## RuTi (Pm-3m, no. 221), Si impurity, rich limits from the elemental reference phases or the onset of spontaneous vacancy formation, neglecting secondary compound phases
RPBE on r²SCAN geometries results
remark: the same calculation in r2SCAN missed its lab check; this route is in doubt
equilibrium activation energy of diffusion by Ru vacancies, from its most stable site (Ru-rich): 8.57 eV
equilibrium activation energy of diffusion by Ti vacancies, from its most stable site (Ru-rich): 4.43 eV
equilibrium activation energy of diffusion by Ru vacancies, from its most stable site (Ti-rich): 4.57 eV
equilibrium activation energy of diffusion by Ti vacancies, from its most stable site (Ti-rich): 6.35 eV

## Ru2Al3 (I4/mmm, no. 139), Pt impurity, rich limits from the elemental reference phases or the onset of spontaneous vacancy formation, neglecting secondary compound phases
PBEsol on r²SCAN geometries results
remark: the same calculation in r2SCAN missed its lab check; this route is in doubt
equilibrium activation energy of diffusion by Ru vacancies, from its most stable site (Ru-rich): 5.62 eV
equilibrium activation energy of diffusion by Al vacancies, from its most stable site (Ru-rich): 3.95 eV
equilibrium activation energy of diffusion by Ru vacancies, from its most stable site (Al-rich): 3.94 eV
equilibrium activation energy of diffusion by Al vacancies, from its most stable site (Al-rich): 7.86 eV

## ruthenium monosilicide (Pm-3m, no. 221), Sb impurity, rich limits from the elemental reference phases or the onset of spontaneous vacancy formation, neglecting secondary compound phases
PBEsol on r²SCAN geometries results
remark: the same calculation in r2SCAN missed its lab check; may not be converged with the cell's size; this route is in doubt
equilibrium activation energy of diffusion by Ru vacancies, from its most stable site (Ru-rich): 8.16 eV
equilibrium activation energy of diffusion by Ru vacancies, from its most stable site (Si-rich): 5.40 eV

## ruthenium monoaluminide (Pm-3m, no. 221), Ca impurity, rich limits from the elemental reference phases or the onset of spontaneous vacancy formation, neglecting secondary compound phases
optB86b-vdW on r²SCAN geometries results
remark: the same calculation in r2SCAN missed its lab check; this route is in doubt
equilibrium activation energy of diffusion by Ru vacancies, from its most stable site (Ru-rich): 3.67 eV
equilibrium activation energy of diffusion by Al vacancies, from its most stable site (Ru-rich): 5.26 eV
equilibrium activation energy of diffusion by Ru vacancies, from its most stable site (Al-rich): 2.27 eV
equilibrium activation energy of diffusion by Al vacancies, from its most stable site (Al-rich): 8.88 eV